compound	space group	system	functional	result
CrNbCN	R3m	-	OFR2	electronic density of states near the Fermi level (within about 0.4 eV) 0.274 states/eV per atom; spin polarization near the Fermi level -32.00 %; maximum local spin moment 2.309 Bohr magnetons
Nb$_{3}$Se$_{4}$	P6$_{3}$/m	As dopant on a Nb site, sublattice concentration 1/12	GGA-PBEsol	electronic density of states near the Fermi level (within about 0.4 eV) 0.430 states/eV per atom
SnGa$_{2}$La$_{2}$	P4/mbm	Al dopant on a Ga site, sublattice concentration 1/12	r2SCAN+SOC	electronic density of states near the Fermi level (within about 0.4 eV) 0.529 states/eV per atom
Al$_{11}$Re$_{4}$	P-1	Ge dopant on an Al site (site 2 of 6), 4.55% Ge doping	r²SCAN	electronic density of states near the Fermi level (within about 0.4 eV) 0.180 states/eV per atom